DFT results

r2SCAN run on Ba1 O8 V3 [P21/m] finished: formation enthalpy = -2.81 eV atom⁻¹